Computed values

Sc2GeBr2 in C2/m
functional: HSE06+D3(BJ)
theoretical band gap: 0.3 eV